beta-silicon nitride, C-on-N substitution neighboring H in an interstitial position, charge -1, spin 1/2, on the N site with 3 Si at a mean 1.74 Å, about Cs symmetry, nucleus: N with 3 Si at 1.71 to 1.74 Å, 1.74 Å from the atom with the most spin, mean of 2 alike, the lower in isotropic coupling's size of 2 such by r²SCAN on HSE06 geometries (remark: this charge is never the stable one) -> C_Q(¹⁴N) -2.32 MHz, local spin population from Voronoi analysis 0.041 electrons